First-principles data

tetragonal ScZrN$_2$ [#123] by HSE06 → DOS near E$_F$ (about ±0.4 eV) 0.179 states/eV per atom
Ru2GaB [C2/c], Pt substituting for Ru, 1 in 12 by HSE06 → DOS near E$_F$ (about ±0.4 eV) 0.298 states/eV per atom
rhombohedral Ta$_3$Nb$_3$Pt$_2$ [#155] by mBEEF → DOS near E$_F$ (about ±0.4 eV) 0.995 states/eV per atom
IrCoF6 [R-3, #148], neutral vacant Co site (VCo), 32-atom supercell by r2SCAN → DOS near E$_F$ (about ±0.4 eV) 0.393 states/eV per atom, spin polarization near E$_F$ -94.08 %, total spin magnetic moment of the cell 15 Bohr magnetons, highest spin magnetic moment among all atomic sites 2.780 Bohr magnetons
monoclinic Ti$_8$Nb$_2$CrSb$_5$ [#5], Sn substituting for Sb (next to 2 Nb and 8 Ti), 1 of 10 replaced by OFR2 → DOS near E$_F$ (about ±0.4 eV) 0.892 states/eV per atom
HfTa2N [P4/nmm] by BEEF-vdW → DOS near E$_F$ (about ±0.4 eV) 0.686 states/eV per atom
CaMg3Al8 [P3m1], neutral Al vacancy (site 3 of 4), 36-atom cell by PBEsol+D3(BJ) → DOS near E$_F$ (about ±0.4 eV) 0.443 states/eV per atom
tetragonal HfPd$_{12}$In$_3$ [#123], Li substituting for Pd (site 2 of 5), 1 of 24 replaced by PBEsol → DOS near E$_F$ (about ±0.4 eV) 0.583 states/eV per atom
trigonal HfTi$_4$Te$_{10}$ [#164], neutral vacancy on the Te sublattice (site 5 of 5), 45-site supercell by HSE06+D3(BJ) → DOS near E$_F$ (about ±0.4 eV) 0.389 states/eV per atom
PdAgF6 [P-1], Cl substituting for F (site 1 of 6), 1 in 36 by HISS (remark: doubtful: the average over energy may be far from the value at the Fermi level itself, and can even change the other way) → DOS near E$_F$ (about ±0.4 eV) 0.333 states/eV per atom
tetragonal MgYSn$_2$ [#123], neutral antisite Mg on the Sn sublattice, 32-site supercell by MS-B86bl → DOS near E$_F$ (about ±0.4 eV) 0.474 states/eV per atom
Pd5AuCu2 [I4/mmm], Ni substituting for Cu, 1 in 8 by r2SCAN → DOS near E$_F$ (about ±0.4 eV) 0.855 states/eV per atom, spin polarization near E$_F$ -9.36 %, highest spin magnetic moment among all atomic sites 1.173 Bohr magnetons